orthorhombic RbNaMg$_{2}$F$_{6}$ (Pmm2, No. 25) was studied in r2SCAN meta-GGA (remark: without LO-TO splitting), where its highest optical phonon frequency at Γ equals 539 cm-1.

BiGaO3 (Pm) was studied in r2SCAN meta-GGA (remark: without LO-TO splitting), where its highest optical phonon frequency at Γ equals 647 cm-1.

Li4CaSn4Te7 (P21/m) was studied in r2SCAN+rVV10 (remark: without LO-TO splitting), where its highest optical phonon frequency at Γ equals 384 cm-1.

Within r2SCAN meta-GGA, cubic LuGaF$_{6}$ (Fm$\bar{3}$m, No. 225) (remark: without LO-TO splitting) is found to have a highest optical phonon frequency at Γ of 664 cm-1.

monoclinic NbOF$_{3}$ (Cm, No. 8) was studied in r2SCAN+rVV10 (remark: without LO-TO splitting), where its highest optical phonon frequency at Γ equals 776 cm-1.

Within r2SCAN meta-GGA, monoclinic Na$_{3}$VO$_{4}$ (P2$_{1}$, No. 4) (remark: without LO-TO splitting) is found to have a highest optical phonon frequency at Γ of 881 cm-1.

Within r2SCAN+D4, orthorhombic HfNF (Pmmn, No. 59) (remark: without LO-TO splitting) is found to have a highest optical phonon frequency at Γ of 706 cm-1.

Within r2SCAN+rVV10, CsSbS2 (C2/c) (remark: without LO-TO splitting) is found to have a highest optical phonon frequency at Γ of 343 cm-1.